Computed values

At the HSEsol level, the (100) surface plane of AsSbSr3 (Pmmn) (4.7 Å thick film) shows a CBM depth below vacuum of 2.52 eV.